Calculated properties

CsV3O12Se2 (P6_3, no. 173) was studied in r2SCAN meta-GGA, where its valence-band hole effective mass within the ab plane equals 3.4 mₑ. Within r²SCAN+U, CrSbO4 (I-4m2) is found to have a valence-band hole effective mass within the ab plane of 2.3 mₑ. dugganite-type V2Zn3Pb3TeO14 was studied in r2SCAN meta-GGA, where its valence-band hole effective mass within the ab plane equals 4.2 mₑ and its m_h* (∥ c) equals 2.3 mₑ. PdHg2KBr8 (P-1, no. 2) was studied in r²SCAN+rVV10, where its hole mass m_h at 5 degrees from [011] equals 2.6 mₑ, its hole mass m_h at 9 degrees from [110] equals 8.0 mₑ and its hole mass m_h at 18 degrees from [1−11] equals 20 mₑ. Within r2SCAN meta-GGA, LiAcNbN3 (C2/c) is found to have a hole mass m_h at 7 degrees from [10−1] of 0.71 mₑ, a hole mass m_h at 6 degrees from [101] of 1.4 mₑ and a m_h* along b of 1.8 mₑ. EuOHF (C2/m, no. 12) was studied in r2SCAN meta-GGA, where its m_h* along b equals 47 mₑ. Within r²SCAN+U, FeGdO3 perovskite is found to have an effective hole mass parallel to a of 2.2 mₑ, a m_h* along b of 2.2 mₑ and a m_h* (∥ c) of 2.3 mₑ. Within r2SCAN meta-GGA, BaCO3 (C2/m, no. 12) is found to have a m_h* (∥ c) of 2.3 mₑ, a m_h* along b of 2.5 mₑ and a m_h* normal to the bc plane of 26 mₑ. Within r2SCAN meta-GGA, ReP2O7 (P2_1, no. 4) is found to have a hole eff. mass (20° from a) of 5.9 mₑ, a m_h* along b of 7.9 mₑ and a hole effective mass at 20 degrees from the direction perpendicular to the ab plane of 20 mₑ. Within r²SCAN+rVV10, YFrSe2 (R-3m, no. 166) is found to have a valence-band hole effective mass within the ab plane of 0.60 mₑ and a m_h* (∥ c) of 4.3 mₑ. Within r2SCAN meta-GGA, ZrBaSi2O7 (C2, no. 5) is found to have a hole mass m_h at 18 degrees from [101] of 2.0 mₑ, a m_h* along b of 3.7 mₑ and a hole mass m_h at 5 degrees from [10−1] of 8.3 mₑ. Tl3YB2O6 (P-3m1, no. 164) was studied in r2SCAN meta-GGA, where its valence-band hole effective mass within the ab plane equals 1.9 mₑ. C3H10Cl2N2O4 (P-1) was studied in r²SCAN+rVV10, where its hole mass m_h at 9 degrees from [110] equals 5.2 mₑ, its hole effective mass at 15 degrees from the direction perpendicular to the ab plane equals 8.3 mₑ and its hole mass m_h at 15 degrees from [1−10] equals 18 mₑ. Ba3YIrO6 (R-3c) was studied in r2SCAN meta-GGA, where its valence-band hole effective mass within the ab plane equals 6.2 mₑ and its m_h* (∥ c) equals 6.7 mₑ. Within r2SCAN meta-GGA, La3PO3 (C2/m, no. 12) is found to have a m_h* along b of 0.21 mₑ, a m* of holes at 5° from the c-axis of 10 mₑ and a m* of holes at 5° from the normal to (100) of 17 mₑ. Within r2SCAN meta-GGA, AgOsP2O8 (C2/m, no. 12) is found to have a hole effective mass at 6 degrees from the direction perpendicular to the ab plane of 3.6 mₑ, a m_h* along b of 8.0 mₑ and a hole eff. mass (6° from a) of 25 mₑ. Pb2B2S5 (P4_12_12, no. 92) was studied in r2SCAN meta-GGA, where its valence-band hole effective mass within the ab plane equals 1.1 mₑ and its m_h* (∥ c) equals 5.5 mₑ. Within r²SCAN+rVV10, PtSeBr2 (P-1, no. 2) is found to have a hole mass m_h at 13 degrees from [11−1] of 0.52 mₑ, a hole mass m_h at 14 degrees from [101] of 3.3 mₑ and a hole mass m_h at 5 degrees from [1−10] of 4.4 mₑ. Within r²SCAN+U, Sr2FeCrO6 (P1) is found to have a hole effective mass at 22 degrees from the direction perpendicular to the ab plane of 2.9 mₑ, a hole mass m_h at 13 degrees from [1−10] of 6.2 mₑ and a hole mass m_h at 4 degrees from [11−1] of 17 mₑ. Within r²SCAN+U+rVV10, MoAgRbCl6 (P312, no. 149) is found to have a valence-band hole effective mass within the ab plane of 4.2 mₑ and a m_h* (∥ c) of 7.0 mₑ. Within r²SCAN+rVV10, CH3Cl3Te (P2_1/c, no. 14) is found to have a hole effective mass at 8 degrees from the direction perpendicular to the ab plane of 2.0 mₑ, a m_h* along b of 3.9 mₑ and a hole eff. mass (8° from a) of 5.7 mₑ. Within r²SCAN+rVV10, MoW3Te6Se2 (P-6m2, no. 187) is found to have a valence-band hole effective mass within the ab plane of 0.54 mₑ and a m_h* (∥ c) of 13 mₑ. Pb3RbCl7 (C2/m, no. 12) was studied in r²SCAN+rVV10, where its m_h* along b equals 1.1 mₑ, its hole mass m_h at 7 degrees from [101] equals 1.4 mₑ and its hole mass m_h at 7 degrees from [10−1] equals 4.8 mₑ. Within r²SCAN+U, Cr2FeTlO8 (C2/m, no. 12) is found to have a hole effective mass at 2 degrees from the direction perpendicular to the ab plane of 1.7 mₑ, a m_h* along b of 5.8 mₑ and a hole eff. mass (2° from a) of 16 mₑ.